First-principles data

r²SCAN ΔSCF on r²SCAN+rVV10 geometries predicts that a Si atom (bonded to 3 C and N; one of 2 alike) of intact adsorbed SiMe3(NHSiMe3) on bare Si0.5Ge0.5(100), with buckled dimers (p(2×2)) (coverage 0.82 per nm²) (remark: not checked against measurements; one random arrangement of the alloy) has a Si 2p3/2 binding energy shift referenced to Si bonded to N and 3 C in gaseous SiMe3(NHSiMe3) of 0.64 eV, an initial-state part of the Si 2p3/2 shift (relative to Si bonded to N and 3 C in gaseous SiMe3(NHSiMe3)) of 2.15 eV and a final-state (screening) part of the Si 2p3/2 shift (relative to Si bonded to N and 3 C in gaseous SiMe3(NHSiMe3)) of -1.51 eV.
RPBE ΔSCF on r²SCAN+rVV10 geometries predicts that a Si atom (in C3H7Si; bonded to 3 C, and to 4 Ti of the surface) of reacted SiMe3Cl (split into C3H7Si (on Ti), 2 × H (on Ti) and Cl (on Ti)) on clean (0001) surface of titanium (coverage 0.84 per nm²) (remark: not checked against measurements; other products may be lower) has a work-function-corrected Si 2p3/2 BE shift (adsorbate-free surface Φ added) relative to Si bonded to 3 C and Cl in gas-phase TMSCl of -2.49 eV.
PBEsol ΔSCF on r²SCAN+rVV10 geometries gives a Si atom (in SiH4, which has no bond to the surface; bonded to 4 H) of reacted Si2H6 (split into H3OSi (with OH from the slab, on Ge) and H4Si (with no bond to the surface)) on OH/H-terminated Ge(100)-(2×1) (one of each per dimer, all OH on the same side of the dimer row) (coverage 0.78 per nm²) (remark: not checked against measurements; other products may be lower) a Si 2p3/2 XPS chemical shift referenced to the Si atom bonded to Si and 3 H in the free Si2H6 molecule of -1.30 eV.
r²SCAN ΔSCF on r²SCAN+rVV10 geometries gives a Si atom (bonded to 2 H and 2 N) of intact adsorbed SiH2(NMe2)2 on (2×2)-O_fcc/Ir(111) at θ_O = 0.25 (coverage 0.98 per nm²) (remark: not checked against measurements; at best metastable, as a reacted form is lower) a core-level Si 2p3/2 binding-energy shift (relative to Si bonded to 2 H and 2 N in gaseous SiH2(NMe2)2, after adding the adsorbate-free surface's work function) of 0.28 eV, an initial-state part of the Si 2p3/2 shift (relative to Si bonded to 2 H and 2 N in gaseous SiH2(NMe2)2, after adding the adsorbate-free surface's work function) of 2.59 eV and a final-state (screening) part of the Si 2p3/2 shift (relative to Si bonded to 2 H and 2 N in gaseous SiH2(NMe2)2, after adding the adsorbate-free surface's work function) of -2.31 eV.
RPBE ΔSCF on r²SCAN+rVV10 geometries gives a Si atom (in SiH2; bonded to 2 H, and to 3 Ta of the surface) of the adsorbed product of the step SiH2Cl* → SiH2* + Cl* (earlier: SiH2Cl2 dissociates at its bond to Cl) on clean (110) surface of tantalum (coverage 0.81 per nm²) (remark: not checked against measurements; the product may have lower forms) a vacuum-referenced Si 2p3/2 binding-energy shift (work function of the adsorbate-free surface added) vs. gas-phase SiH2Cl2 (Si bonded to 2 H and 2 Cl) of -5.10 eV.
PBEsol ΔSCF on r²SCAN+rVV10 geometries predicts that a Si atom (bonded to 2 H and 2 I) of intact adsorbed SiH2I2 on pristine β-Si3N4(0001) (coverage 0.67 per nm²) (remark: not checked against measurements; the surface is metastable, as it has a lower form; at best metastable, as a reacted form is lower) has a Si 2p3/2 binding energy minus that of Si coordinated by 2 H and 2 I in gas-phase SiH2I2 of -0.26 eV.
HSE06 ΔSCF on r²SCAN+rVV10 geometries gives a Si atom (in H2ISi; bonded to 2 H and I, and to O of the surface) of reacted SiH2I2 (split into H2ISi (on Cu and O) and I (on Cu)) on bare Cu2O(111) (coverage 0.81 per nm²) (remark: not checked against measurements; another termination may be more stable; the surface is metastable, as it has a lower form; includes a rearrangement of the slab; other products may be lower; less sure, as electrons probably drifted into a level that the hole pulls down) a Si 2p3/2 binding energy minus that of Si coordinated by 2 H and 2 I in gas-phase SiH2I2 of -0.86 eV.